Simulation summary

Pd$_{4}$GeTi in P$\bar{6}$m2, hexagonal | DFT (PBEsol) | density 10.24 g/cm³ | average distance from each atom to its closest neighbor 2.558 Å | a-axis length 4.343 Å | lattice constant c 5.425 Å | mean distance between the titanium site and the 11 closest atoms 2.725 Å
SnTiSi$_{2}$O$_{8}$ in Cmmm, orthorhombic | DFT (PBE) | density 4.968 g/cm³ | average distance from each atom to its closest neighbor 1.846 Å | a-axis length 6.322 Å | b lattice parameter 6.426 Å | lattice constant c 5.771 Å | mean distance between the titanium site and the 6 closest atoms 1.965 Å
Zr2WVO8 in Cmmm | r2SCAN meta-GGA | density 6.265 g/cm³ | average distance from each atom to its closest neighbor 1.977 Å | a-axis length 6.721 Å | b lattice parameter 6.797 Å | lattice constant c 6.327 Å | mean distance between the zirconium site and the 6 closest atoms 2.098 Å
intermetallic LiCdAuSn in F$\bar{4}$3m, cubic | r2SCAN meta-GGA | density 9.408 g/cm³ | average distance from each atom to its closest neighbor 2.922 Å | a-axis length 6.747 Å | mean distance between the cadmium site and the 8 closest atoms 2.922 Å
spinel magnesium gallium oxide in Fd$\bar{3}$m, cubic, ε$_{biax}$ = -3% in the (001) plane | DFT (PBEsol) | density 5.301 g/cm³ | average distance from each atom to its closest neighbor 1.959 Å | distance from oxygen to the closest atom in its first coordination shell 1.954 Å | maximum first-shell O–neighbour separation r$_{max}$ 2.031 Å | out-of-plane strain ε$_{⊥}$ for the (001) orientation 3.635 % [experimental value: unstrained MgGa2O4 (spinel, Fd-3m): density 5.298 g/cm³ (X-ray density)]
ordered ZnS$_{0.5}$Se$_{0.5}$ in R3m, rhombohedral, at 3 GPa | DFT (PBE) | density 4.796 g/cm³ | average distance from each atom to its closest neighbor 2.356 Å | minimum Zn–neighbor distance d$_{min}$ 2.323 Å
rutile niobium(IV) oxide | DFT (PBE) | density 5.811 g/cm³ | average distance from each atom to its closest neighbor 2.027 Å | a-axis length 4.950 Å | lattice constant c 2.913 Å | mean distance between the niobium site and the 6 closest atoms 2.057 Å [experimental value: density 5.9 g/cm³ (rutile type), a = 4.84 Å (rutile)]
TeO$_{2}$ (tellurium(IV) oxide) in P4$_{3}$2$_{1}$2, tetragonal | DFT (PBEsol) | density 6.127 g/cm³ | a-axis length 4.820 Å | lattice constant c 7.446 Å [experimental value: density 5.89 g/cm³ (288 to 298 K), a = 4.81, c = 7.613 Å (paratellurite, tetragonal)]
PtSi (platinum monosilicide) in F$\bar{4}$3m, cubic | DFT (PBE) | density 9.264 g/cm³ | average distance from each atom to its closest neighbor 2.351 Å | a-axis length 5.429 Å | minimum Pt–neighbor distance d$_{min}$ 2.351 Å [experimental value: PtSi (MnP type, Pnma): density 12.4 g/cm³]
CdMg3Te4 in Cm | DFT (PBEsol) | density 4.296 g/cm³ | average distance from each atom to its closest neighbor 2.790 Å | a-axis length 16.86 Å | b lattice parameter 4.572 Å | lattice constant c 7.900 Å | conventional unit cell angle β 117.9 °
AsGa$_{2}$AlN$_{4}$ in Pm, monoclinic | DFT (PBE) | density 5.011 g/cm³ | average distance from each atom to its closest neighbor 1.935 Å | a-axis length 5.505 Å | b lattice parameter 3.180 Å | lattice constant c 5.645 Å | conventional unit cell angle β 94.25 °
rutile iron difluoride | DFT (PBE) | density 4.158 g/cm³ | average distance from each atom to its closest neighbor 1.995 Å | a-axis length 4.727 Å | lattice constant c 3.355 Å | mean distance between the iron site and the 6 closest atoms 2.099 Å [experimental value: density 4.28 g/cm³ (rutile), a = 4.697, c = 3.309 Å (rutile)]
intermetallic TiW in R$\bar{3}$m, rhombohedral | r2SCAN meta-GGA | density 11.66 g/cm³ | average distance from each atom to its closest neighbor 2.848 Å | a-axis length 2.848 Å | lattice constant c 14.09 Å | minimum W–neighbor distance d$_{min}$ 2.848 Å
ZnGeO$_{2}$ in Cmc2$_{1}$, orthorhombic | DFT (PBE) | density 5.755 g/cm³ | average distance from each atom to its closest neighbor 1.911 Å | a-axis length 4.343 Å | b lattice parameter 4.829 Å | lattice constant c 9.357 Å | mean distance between the zinc site and the 5 closest atoms 2.224 Å
CaMoO$_{2}$S in P4/mmm, tetragonal | DFT (PBEsol) | density 4.470 g/cm³ | average distance from each atom to its closest neighbor 2.208 Å | a-axis length 3.888 Å | lattice constant c 4.917 Å | mean distance between the calcium site and the 12 closest atoms 3.006 Å
PbFe2SnO6 in P4/mmm | DFT (PBE) | density 7.699 g/cm³ | average distance from each atom to its closest neighbor 2.081 Å | a-axis length 3.866 Å | lattice constant c 7.699 Å | mean distance between the iron site and the 6 closest atoms 1.931 Å
indium gallium nitride (In$_{2}$GaN$_{3}$) in I$\bar{4}$m2, tetragonal | DFT (PBEsol) | density 6.736 g/cm³ | average distance from each atom to its closest neighbor 2.063 Å | a-axis length 3.398 Å | lattice constant c 14.58 Å | mean distance between the nitrogen site and the 4 closest atoms 2.091 Å
cubic boron nitride | rev-vdW-DF2 | density 3.468 g/cm³ | average distance from each atom to its closest neighbor 1.569 Å | a-axis length 3.622 Å | minimum B–neighbor distance d$_{min}$ 1.569 Å [experimental value: density 3.48 g/cm³ (cubic, theoretical full density), a = 3.616 Å (cubic, 300 K)]
ordered CaCl$_{0.4}$Br$_{1.6}$ in P4/n, tetragonal | DFT (PBEsol) | density 3.802 g/cm³ | average distance from each atom to its closest neighbor 2.890 Å | a-axis length 10.93 Å | lattice constant c 6.662 Å | mean distance between the calcium site and the 8 closest atoms 2.997 Å
bcc nickel | DFT (PBEsol) | density 9.293 g/cm³ | average distance from each atom to its closest neighbor 2.388 Å | a-axis length 2.758 Å | mean distance between the nickel site and the 8 closest atoms 2.388 Å [experimental value: Ni (Fm-3m): density 8.9 g/cm³ (fibre); Ni (bcc, Im-3m): a = 2.82 Å (film, for GaAs(001), epitaxial on GaAs(001), grown at 170 K)]
PtCu2Ga2 in R3m | DFT (PBE) | density 10.52 g/cm³ | average distance from each atom to its closest neighbor 2.614 Å | a-axis length 2.859 Å | lattice constant c 30.89 Å | mean distance between the gallium site and the 12 closest atoms 2.742 Å
LaAgO3 in P63cm | DFT (PBE) | density 6.236 g/cm³ | average distance from each atom to its closest neighbor 2.141 Å | a-axis length 6.865 Å | lattice constant c 11.54 Å | mean distance between the lanthanum site and the 7 closest atoms 2.492 Å
Hf$_{3}$GeO$_{8}$ in P4/mmm, tetragonal | DFT (PBE) | density 9.504 g/cm³ | average distance from each atom to its closest neighbor 2.179 Å | a-axis length 3.569 Å | lattice constant c 10.10 Å | mean distance between the germanium site and the 8 closest atoms 2.156 Å
ordered Ba$_{0.5}$Sr$_{0.5}$TiO$_{3}$ in P4/mmm, tetragonal, P4/mmm ordering, 33% unlike pairs | DFT (PBEsol) | density 5.655 g/cm³ | average distance from each atom to its closest neighbor 2.121 Å